r²SCAN run on O-vacancy defect near the interface of an amorphous ZrO2 film on amorphous SiO2, 4.1 Å into the amorphous SiO2 from interface 2, at a site bonded to 2 Si (remark: one site in one model; a metastable level in HSE06; not converged with the cell's size; the same calculation in HSE06 missed its lab check) finished: defect level (+2/+1) above E_V of a-ZrO2 = 2.25 eV